DFT results

r2SCAN+rVV10 gives epsilon-GaTe(0001) surface (Te-terminated, with Ga beneath) an avg. surface energy γ_s of 0.12 J/m², a cleavage energy E_cl of 15.5 meV/Å² and a mean tensile surface stress τ (in-plane average) of 0.1 N/m. r²SCAN predicts that Ag4Bi2O5 [Pnna] has a calculated minimum vertical gap between the valence and conduction bands of 2.10 eV and a calculated band gap including spin-orbit coupling of 1.94 eV. PBE0 predicts that Al on Si's site next to Hf on Si's site in beta-Si3N4 [P63/m] (remark: some electrons of Al_Si–Hf_Si(-2) may be the host's own) has a complex binding energy for Al_Si⁻¹ + Hf_Si⁻¹ ⇌ (Al_Si-Hf_Si)⁻² (energy released on pairing) of -0.53 eV. HSE06 predicts that the In_Ga–Be_Ga pair in monoclinic Ga2O3 (remark: shallow levels aren't counted) has a highest stable charge state q_max of 1 e and a most negative thermodynamically stable charge state of -1 e.